Calculated properties

| Formula | System | Functional | Remark | Result |
|---|---|---|---|---|
| an extra S atom in amorphous WN | in one cell, at the highest saddle of the easiest endless path, with nearby atoms N 1.62, W 2.19, W 2.19, W 2.73 Å away, without zero-point energy | RPBE on rescaled r²SCAN geometries | not checked against measurements; for H in metallic glasses such barriers are mostly above the measured ones; a learned potential made the glass | overall activation barrier per atom for permeation from triplet S₂ in the gas phase 4.53 eV; diffusion activation energy E_D 5.21 eV |
| added bromine atom in amorphous WSi₂ | mean over cells, without zero-point energy | PBEsol on rescaled r²SCAN geometries | not checked against measurements; leaves out a cell with no converged saddle; for H in metallic glasses such barriers are mostly above the measured ones; a learned potential made the glass | per-atom permeation barrier relative to gaseous Br₂ 4.93 eV |
| an extra B atom in amorphous Ta36Si14N50 | mean over cells, without zero-point energy | r2SCAN | not checked against measurements; the glass itself settled at a saddle, which makes this unsure; for H in metallic glasses such barriers are mostly above the measured ones; a learned potential made the glass | Q_perm per atom, from α-rhombohedral B 2.35 eV |